Computed values

Formula  Symmetry  System  Method  Remark  Result
Sc2SbTe  P4/mmm  P substitutional on Te (PTe), 1 of 8 replaced  SevenNet-0 (machine-learned potential)  -  energy of substitution -0.69 eV
dihafnium nitride  Pnnm  (001) surface plane, 6.4 Å thick layer  HISS+SOC  doubtful: it includes the strain energy of another functional's geometry  surface energy σ 2.63 J m-2
ZrBi2Li2O4Se2  I4/mmm  -  r2SCAN  -  calculated band-gap energy 1.98 eV
GaNi2Sc4Ge4  C2/m  (110) surface plane, 11.4 Å thick layer  HSE12s  -  calculated band-gap energy 0.00 eV